Zn4B6O12Se (space group I-43m, #217) | r2SCAN | energy separation between the two highest valence bands: 0.00 eV
K3NbBr2Cl6 (space group C2/m, #12) | r2SCAN+rVV10 | energy separation between the two highest valence bands: 0.01 eV